Simulation summary

| crystal | space group | system | method | mean atomic volume [Å³/atom] |
|---|---|---|---|---|
| Rh3Pt4 | Immm | -1.2% uniaxial strain along [001] | PBEsol | 14.3 |
| CuAl3In2Se8 | P-4 | - | r²SCAN | 25.6 |